| compound | space group | case | method | result |
|---|---|---|---|---|
| Nb2 Ru1 Ta2 | I4/mmm | (001) facet, 16.3 Å slab | HSE06 | electronic density of states near the Fermi level (within about 0.2 eV) 0.870 states/eV per atom |
| NpAsS | P4/nmm | (100) surface, 5.7 Å film | PBEsol+D3(BJ) | electronic density of states near the Fermi level (within about 0.2 eV) 2.135 states/eV per atom; degree of spin polarisation around EF 95.66 %; maximum local spin moment 3.213 μB |